First-principles data

DFT-PBEsol run on ordered In0.25Al0.75P0.25As0.75 (space group Pm), ε = -2.4% along [001], all other strain components zero finished: theoretical lowest direct bandgap = 1.213 eV
GW (G0W0 from PBE) run on zincblende aluminum phosphide finished: theoretical lowest direct bandgap = 3.932 eV; vs experimental value: smallest direct gap 3.63 eV (zincblende, at zone centre, extrapolated to 0 K)
B3PW91 run on ordered Hg0.5Cd0.5S0.75Se0.25 (space group P3m1), -1.5% (11-20) biaxial strain, out-of-plane dimension fixed finished: theoretical lowest direct bandgap = 0.890 eV
DFT-PBE run on HfWO5 (space group Pm), -1.5% (100) biaxial strain finished: theoretical lowest direct bandgap = 1.175 eV